Task: estimate the r2SCAN result for RbAg2VSe3S (C2).
Answer: mass per unit volume 4.69 g/cm^3, E_compound − E_competing phases 38 meV/atom and cohesive energy 3.43 eV atom⁻¹

Task: estimate the r2SCAN+rVV10 result for Al5Mg3BiTe9 (P1).
Answer: E_compound − E_competing phases 40 meV/atom